Simulation summary

formula & space group & functional & remark & result \\
\hline
Sr3PtI4 & P63/m & r2SCAN+rVV10 & the crystal is unstable & iodine loss energy referenced to the elemental solid 2.12 eV per I atom \\
Cs2Ta3I9 & C2/m & rev-vdW-DF2 & the crystal is unstable & iodine loss energy referenced to the elemental solid 0.62 eV per I atom \\
Y₆OsI₁₀ & P-1 & r2SCAN+rVV10 & - & iodine loss energy referenced to the elemental solid 1.96 eV per I atom; first-stage gravimetric iodine release capacity 2.1 % \\
SbSeI & Pnma & r2SCAN+rVV10 & - & iodine loss energy referenced to the elemental solid 0.62 eV per I atom; first-stage gravimetric iodine release capacity 38.7 % \\